DFT results

- polar orthorhombic (Pca21) ZrO2 with Ga on 3.12% of the cation sites and F on 1.56% of the anion sites, stress-free, one quasi-random Zr31GaO63F cell, uniform polarization reversal with the polar and spacer layers swapping roles: r²SCAN+rVV10 (remark: the band's highest image may be no saddle; another path to the same state is lower) V/N_cation at the transition state 36.32 Å^3, calculated band gap (at the transition state) 4.92 eV
- Ge-doped polar orthorhombic Hf0.5Zr0.5O2 (Pca2₁) with Ge on 6.25% of cation sites, (111) film, in-plane biaxial strain +1%, a single quasi-random Hf15Zr15Ge2O64 configuration: r²SCAN+rVV10 cell volume per cation 33.76 Å^3, mean polar displacement of the anions from their fluorite sites 0.229 Å, mean of the two in-plane normal stresses (positive in tension) 2.6 GPa
- wurtzite-structure AlN containing 16.7 at.% magnesium and 16.7 at.% hafnium relative to total cations, (0001) film, in-plane biaxial strain +3%, a single quasi-random Al32Mg8Hf8N48 configuration: r²SCAN+rVV10 cell volume per cation 23.30 Å^3, c/a lattice parameter ratio 1.454, average internal parameter u 0.4075, mean of the two in-plane normal stresses (positive in tension) 8.2 GPa
- Pca2₁ Hf0.5Zr0.5O2 with 6.25% Gd on cation sites, compensated by vacancies on 1.56% of O sites, (001) film, 0% biaxial strain, Hf15Zr15Gd2O63 SQS cell, homogeneous polarization switching with polar and spacer layers interchanged: r²SCAN+rVV10 (remark: 4f levels left out) V/N_cation at the transition state 33.99 Å^3, calculated band gap (at the transition state) 4.08 eV